DFT results

r²SCAN+rVV10 run on Si(100)-(2×1), with one F on each dimer atom, etch step (*Si)2(*SiF)SiF + HF(g) → (*Si)(*SiF)SiF2 + *SiH (HF breaking the Si-Si back bond; biaxially strained by -2%), 1.14 nm² cell finished: Si-F distance at the transition state (a bond that the reaction forms) = 1.88 Å, Si-H distance at the transition state (a bond that the reaction forms) = 1.94 Å, scissile F–H bond length in the transition structure = 1.06 angstrom, scissile Si–Si bond length in the transition-state geometry = 2.73 angstrom, lower limit for the imaginary reaction-coordinate frequency of the activated complex = 521 cm-1
ωB97M-V//r²SCAN+rVV10 run on amorphous Al2O3 with 7.2 OH per nm², inhibitor layer of pinacolborane (bound by HBpin + H* → BC6H12O2* + H2), 1.11 nm² cell (remark: r2SCAN+rVV10 missed its lab check on layers' densities and losses; one patch of a glass that a learned potential made; the slab has a lower form) finished: areal density at saturation (limit: no sites left, or further molecules bound more than 0.6 eV less strongly than the first) = 2.7 molecules per nm²
r²SCAN-D4//ωB97X-D3(BJ) run on dissociative electron attachment to gas-phase ScCl2(NCO) forming NCO⁻ and ScCl2 (remark: not checked against measurements) finished: minimum energy thermochemically required for the reaction at 0 K = 1.88 eV
DFT (PBEsol) run on Cd-doped Pbcn Hf0.5Zr0.5O2 (3.12 cat.% Cd) with compensating O vacancies on 1.56% of O sites, σ = 0, single SQS configuration, Zr16Hf15CdO63 (remark: not checked against measurements) finished: shortest edge length of the pseudo-cubic unit cell = 4.964 angstrom, intermediate axis length of the pseudocubic unit cell = 5.201 angstrom, maximum pseudocubic lattice parameter = 5.686 angstrom
DFT (r2SCAN) run on V_O with added H near the a-HfO2/a-In2O3 interface, 0.0 Å into the a-HfO2 from interface 1 (remark: one site in one model; the passivant doesn't stay bonded at the defect; its depth differs with its charge; this method missed its lab check) finished: O-H bond distance, charge state +3 = 0.995 angstrom, harmonic ν(O-H) at charge state +3 = 3100 cm-1, anharmonic ν(O-H), q = +3 = 2685 cm-1, harmonic O–deuterium stretch wavenumber, q = +3 = 2257 cm-1, anharmonic O–D stretching-mode wavenumber (q = +3) = 2045 cm-1
ωB97M-V//ωB97X-D3(BJ) run on S atom loss from gaseous ReS3 to form ReS2 (remark: not checked against measurements) finished: BDE at 0 K = 4.77 eV
r²SCAN-D4/SMD//B3LYP-D4 run on the aqueous cleavage of the B-O bond of B(OH)F-OSi(OH)3 (a cluster model of borosilicate glass) by HF2⁻, 3 further explicit waters, etchant at 1 mol/L, associative path (remark: this method missed its lab check; the change with temperature is unreliable) finished: base-10 logarithm of the per-bond Eyring rate in s⁻¹ at 80 °C and an etchant concentration of 1 mol L⁻¹ = 5.0
RPBE on r²SCAN geometries run on Ta (Im-3m), Be on Ta's site at the coherent twin boundary on (112), after sliding sideways from the ideal structure (remark: not checked against measurements; the reference site may not be converged) finished: E_seg at the site nearest the fault plane, negative for binding = -0.066 eV, segregation energy at the lowest-energy site near the fault (negative = bound) = -0.180 eV
DFT (r2SCAN) run on cubic Sc2O3, V_O-mediated Cl_O diffusion, path: the lowest for long-range travel, charge +3 (remark: a rival form or path lies close; not checked against measurements) finished: lowest principal value of the elastic dipole difference, saddle point minus orientation-averaged ground state (positive = expansive) = -3.2 eV, middle eigenvalue of ΔP = P_saddle − ⟨P_ground state⟩, with ⟨ ⟩ the average over orientations (positive for lattice expansion) = -0.8 eV, largest principal value of the saddle-point elastic dipole tensor relative to the orientationally averaged ground-state dipole tensor (positive for lattice expansion) = 16.4 eV
ωB97M-V//r²SCAN+rVV10 run on amorphous SiO2 (4.1 OH/nm²) after the reaction O-H* + Ru(PhEt)(Et-chd) → O-Ru(PhEt)(Et-chd·H)*, reaction Ru(PhEt)(Et-chd·H)* + H2 → Ru(Et-chd·H)(H2)* + PhEt, slab cell with a surface area of 1.45 nm² (remark: not checked against measurements; one patch of a glass that a learned potential made; the precursor's own reaction is doubtful; the slab has a lower form) finished: reaction energy from the separated reactants to the separated products = 1.59 eV
DFT (PBEsol) run on Pca2₁ Hf0.5Zr0.5O2 with La on 12.5% and Ta on 12.5% of the cation sites, σ = 0, single SQS configuration, Hf12Zr12La4Ta4O64 (remark: not checked against measurements; the polar phase is strongly distorted) finished: orientationally averaged ε∞ = 5.30
LAK on r²SCAN geometries run on underdense amorphous InGaZnO4 of density 5.53 g/cm³, O atom (bonded to 1 In, 1 Ga and 2 Zn; to 1 In, 1 Ga and 1 Zn without the defect; 3.94 Å from the defect) at interstitial H (charge +1; as a hydroxyl; nearest metals Zn at 2.5 Å, In at 2.6 Å, Zn at 2.6 Å, Ga at 2.7 Å and Zn at 2.9 Å) (remark: such values missed their lab check; a learned potential made the glass; the structure isn't a minimum in HSE06; includes a lasting rearrangement of the glass) finished: C_Q (e²qQ/h) of ¹⁷O = 3.94 MHz
a collision-limit estimate on ωB97M(2)//PBE0-D3(BJ) run on gas-phase reaction InCl2(NC4H8) → InCl2 + NC4H8, NC4H8: pyrrolidino (remark: not checked against measurements) finished: upper-bound log10 k(p→∞) at 200 °C, with k in s⁻¹ = -6.7, upper-bound log10 k(p→∞) at 300 °C, with k in s⁻¹ = -2.0, upper-bound log10 k(p→∞) at 400 °C, with k in s⁻¹ = 1.2
ωB97M-V/SMD//B3LYP-D4 run on OH⁻ attack on a Si(NH2)3-N(CH3)SiH3 cluster representing SiCN with Si–N bond rupture in aqueous medium, explicit solvation by 3 further H2O, 1 mol dm⁻³ etchant, by an associative mechanism (remark: this method missed its lab check; the change with temperature is unreliable; ωB97M-V's Si-N barriers are far below those from measured etch rates) finished: effective activation Gibbs energy at 80 °C (maximum rise above the lowest preceding minimum, reactants included) = 75.7 kJ mol⁻¹, base-10 logarithm of the per-bond Eyring rate in s⁻¹ at 80 °C and an etchant concentration of 1 mol L⁻¹ = 1.7
r²SCAN+rVV10 run on freestanding (001)-oriented tetragonal HfO2 (P42/nmc) thin film with a thickness of 6 cation layers, Miller indices referred to a 3.6 × 3.6 × 5.2 Å cell, 2 H2O adsorbed per 25 Å² surface cell on each side (remark: not checked against measurements; the film left that phase as it relaxed, and what it became depends on the search; sensitive to the arrangement of H) finished: avg. bond length (cation layer no. 1 from the higher-vacuum-level surface) = 2.114 angstrom, avg. bond length (cation layer no. 2 from the higher-vacuum-level surface) = 2.108 angstrom, avg. bond length (cation layer no. 3 from the higher-vacuum-level surface) = 2.107 angstrom, avg. bond length (cation layer no. 4 from the higher-vacuum-level surface) = 2.107 angstrom, avg. bond length (cation layer no. 5 from the higher-vacuum-level surface) = 2.107 angstrom, avg. bond length (cation layer no. 6 from the higher-vacuum-level surface) = 2.108 angstrom
HSE06 (partly with r²SCAN force constants) + T-matrix and Boltzmann transport run on wurtzite AlN (P63mc), P on Al's site, charge +2, no free-carrier scattering, 1e20 defects/cm³ (remark: the same calculation in r2SCAN missed its lab check on dopants that give free carriers; the defect's scattering is probably a little low) finished: average rate of phonon scattering by defects at 2 THz = 0.048 ns⁻¹, average rate of phonon scattering by defects at 3 THz = 0.33 ns⁻¹, average rate of phonon scattering by defects at 4 THz = 1.3 ns⁻¹, average rate of phonon scattering by defects at 6 THz = 11 ns⁻¹, average rate of phonon scattering by defects at 8 THz = 55 ns⁻¹, average rate of phonon scattering by defects at 12 THz = 66 ns⁻¹
LAK on r²SCAN geometries run on In2O3 (Ia-3) with Ti on 6.25% of the In sites (1.9×10²¹ cm⁻³), periodic array of neutral dopants, site beside 6 O, at the undoped r2SCAN lattice, site symmetry 2, no spin-orbit coupling (remark: not checked against measurements; another form is close in energy, and other methods may prefer it) finished: EF − EC (undoped host with the same number of electrons in jellium) = 1.660 eV
CCSD(T)//ωB97X-D3(BJ) run on gas-phase dissociative ionization e⁻ + NEt → C2H5 + N⁺ + 2 e⁻, parent molecule: ethylnitrene (remark: not checked against measurements) finished: minimum energy thermochemically required for the reaction at 0 K = 17.49 eV
RPBE on r²SCAN+rVV10 geometries run on one Fe atom on free-standing monolayer h-BN with a four-atom hole (one N and its three neighbours) whose 6 rim atoms are replaced by O (remark: the same calculation in r2SCAN+rVV10 missed its lab check) finished: binding energy at the global-minimum site with respect to the free atom, positive if bound = -0.03 eV, penetration transition-state energy vs. free atom = 0.91 eV, relative energy of the deepest site (zero: adatom on pristine sheet) = -0.11 eV, transition-state energy for passing through the sheet, relative to an adatom on the pristine sheet = 0.76 eV
DFT (r2SCAN) run on amorphous In-Ga mixed oxide with a molar In-to-Ga ratio of 1:1, O atom (bonded to 2 In and 1 Ga; 2.81 Å from the defect) at interstitial H (charge +1; as a hydroxyl; nearest metals Ga at 2.4 Å, Ga at 2.5 Å, In at 2.5 Å, In at 2.6 Å and Ga at 3.1 Å) (remark: not checked against measurements; a learned potential made the glass; without the cell's charged background, about 0.2 eV higher per unit of positive charge; with the core hole its sign may differ) finished: initial-state oxygen 1s core-electron binding energy minus its mean value in the film without defects = 0.00 eV, initial-state chemical shift of the O 1s XPS binding energy from the same atom's defect-free value = 0.22 eV
PBE0-D3(BJ) run on gas-phase reaction WCl5 + H2O → WCl4(OH) + HCl (remark: spin-orbit coupling is treated only roughly) finished: absolute value of the TS imaginary frequency = 635 cm-1, transition-state O-H bond length (bond being broken) = 1.387 angstrom, transition-state W-Cl bond length (bond being broken) = 2.694 angstrom, forming Cl-H bond length in the transition state = 1.426 angstrom, forming W-O bond length in the transition state = 1.993 angstrom
a collision-limit estimate on ωB97M-V//PBE0-D3(BJ) run on gas-phase reaction MgCl(NiPr2) → MgCl + NiPr2 (remark: not checked against measurements) finished: upper-bound log10 k(p→∞) at 200 °C, with k in s⁻¹ = -15.0, upper-bound log10 k(p→∞) at 300 °C, with k in s⁻¹ = -9.2, upper-bound log10 k(p→∞) at 400 °C, with k in s⁻¹ = -5.1
DFT (PBEsol) run on Al/V co-substituted anatase TiO2 with 1 Al and 1 V on the Ti sublattice per 16 f.u., stress-free P1 structure, lowest-energy arrangement identified (remark: not checked against measurements) finished: min. optical phonon freq. at Γ (48 atoms/cell, no NAC) = 71 cm-1, maximum zone-center optical frequency ω_max for the 48-atom cell excluding LO-TO splitting = 845 cm-1
hybrid DFT (HSE06) run on FeSi-type RuSi (P213), interstitial C finished: dNN(C–Si) at q = +2 = 1.98 angstrom, dNN(C–Si) at q = 0 = 1.77 angstrom